With r2SCAN, we obtain for In₃Ir₄O₁₄Y (R3̄m, No. 166) (remark: doubtful) a ΔH_mix relative to Y₂Ir₂O₇ (Fd3̄m) and In₂Ir₂O₇ (Fd3̄m) of -13.50 meV/atom.